otherwise clean Si(111)-2×2 with adatoms, band of the bend of GeH bonded to three Si (mixed with the bend of SiH bonded to four Si; 2 modes per cell) at the reacting site before the step H* + H* → H2(g) (at an adatom and the nearest rest atom (Si-H and Ge-H)), 1.5 nm² supercell by PBEsol (remark: not checked against measurements) => infrared intensity (per cell, field normal to the surface) 0.0 km/mol
OH-terminated amorphous SiO$_{2}$ (4.1 OH nm⁻²), band of the bend of OH bonded to Ru and Si (mixed with the bend of OH bonded to Si; one mode per cell) at the reacting site before the step O-H* + O-Ru(EtCp)* → (O)2Ru* + EtCpH (earlier: Ru(EtCp)(dmpd) binds at O-H and loses dmpd as Hdmpd; dmpd = 2,4-dimethylpentadienyl), 1.5 nm² supercell by PBEsol (remark: not checked against measurements; one small patch, and a learned potential made the glass; rough, from few k-points) => infrared intensity (per cell, summed over both in-plane directions) 120 km/mol